Simulation summary

Q: What does vdW-DF3-opt1 give for A15 Ti3Pd?
A: The average DOS within approximately ±0.4 eV of the Fermi level is 1.364 states/eV per atom.

Q: What does GGA-PBEsol give for Cu2C2N2SeS (space group Pm) (1 + 1 superlattice)?
A: The static relative permittivity is 6.

Task: estimate the PET-OMat-S (machine-learned potential) result for IrRhCo8 (space group #10) (1 + 1 superlattice).
Answer: polycrystalline shear modulus in the Voigt-Reuss-Hill approximation 91.98 GPa, Hill-averaged Young's modulus 232.4 GPa, Poisson's ratio (Hill) 0.264, polycrystalline longitudinal sound velocity 5.129 km s⁻¹, transverse elastic wave velocity in the polycrystal 2.907 km s⁻¹ and elastic Debye temperature θD 424.0 K

Task: estimate the PET-OMAD-S+D3(BJ) (machine-learned potential) result for InHSe (space group #2) (remark: doubtful: it relaxed to a cell whose proportions differ from the given one's by over 8%).
Answer: formation enthalpy -0.3 eV per atom

Q: What does GGA-PBEsol give for ordered NaSr0.5Ca0.5Sb (space group #115) (1 + 1 superlattice)?
A: The K0 is 28 GPa.

Q: What does MACE-MPA-0 (machine-learned potential) give for Nb5RuSiGe (space group #115) (2 + 2 superlattice)?
A: The formation enthalpy is -0.4 eV per atom.

Task: estimate the TPSS result for ScInN2 (space group P-4m2) (1 + 1 superlattice).
Answer: cell volume per atom 15 A^3/atom

Task: estimate the HSE06+D3 result for YTaS4 (space group P2/m).
Answer: computed band gap Eg 1.0 eV

Q: What does vdW-DF3-opt1 give for AgAlGaS3Br (space group #8) (1 + 1 superlattice)?
A: The computed band gap Eg is 1.4 eV.

Task: estimate the MS1 result for a sheet of SiS2.
Answer: valence band maximum below the vacuum level 6.7 eV

Q: What does GGA-PBEsol give for W2IrPt5 (space group #38)?
A: The average DOS within approximately ±0.4 eV of the Fermi level is 0.694 states/eV per atom.

Task: estimate the HISS result for LaSc2Si (space group #63).
Answer: average DOS within approximately ±0.4 eV of the Fermi level 0.855 states/eV per atom

Task: estimate the SCAN+rVV10 result for TiVB2 (space group Pmc21) (2 + 2 superlattice).
Answer: average DOS within approximately ±0.4 eV of the Fermi level 0.409 states/eV per atom

Q: What does r²SCAN give for EuZnGe (space group #194)?
A: The computed band gap Eg is 0.0 eV.

Task: estimate the r²SCAN result for LaScZr2P4 (space group #11) (2 + 2 superlattice).
Answer: formation enthalpy -1.6 eV per atom

Q: What does GGA-PBEsol give for tetragonal YNbO4 (space group #88)?
A: The median energy of optical excitations is 7.878 eV.